Simulation summary

RbLi2InF6 (R-3)
functional: GGA-PBEsol
formation enthalpy: -2.77 eV per atom

Fe2C (I4/mcm)
functional: MS1
density of states N(E) averaged over approximately E_F ± 0.2 eV: 0.520 states/eV per atom
electron spin polarization in an energy window around E_F: -47.89 %
highest spin magnetic moment among all atomic sites: 2.112 Bohr magnetons

WCo2 (C2/m)
functional: r²SCAN
distance from tungsten to the closest atom in its first coordination shell: 2.467 Å
d_max from W to its first coordination shell: 2.782 Å

Cd2LaRh (Cmcm)
functional: PET-MAD-S 1.6 (machine-learned potential)
VRH shear modulus G: 27.91 GPa
Young's modulus (Voigt–Reuss–Hill average): 73.25 GPa
Hill-averaged Poisson ratio: 0.312
longitudinal sound speed in the polycrystalline material: 3.449 km/s
S-wave velocity of the polycrystalline material: 1.801 km/s
Debye temperature (elastic): 212.4 K

Sr2GeS3 (C2/c)
functional: LDA
formation enthalpy: -1.62 eV per atom

Ti2Cr2CN3 (Cmm2), +0.5% uniaxial strain along [001]
functional: r²SCAN
density of states N(E) averaged over approximately E_F ± 0.4 eV: 0.302 states/eV per atom
highest spin magnetic moment among all atomic sites: 2.580 Bohr magnetons
energy difference ΔE with respect to the unstrained lattice: 0.339 meV/atom
uniaxial normal stress (compression negative): 2.554 GPa

Nb5C4N (R-3m), at 5 GPa
functional: HSE
atomic volume: 10.8 Å³/atom

Au4Si (I4/m)
functional: r2SCAN+SOC
formation enthalpy: 0.15 eV per atom